Computed values

monoclinic FePS3 (iron phosphorus trisulfide) in C2/m, no. 12 | revTPSS (remark: it relaxed far from the starting structure; in its own antiferromagnetic order) | net magnetic moment: 0.00 μB per atom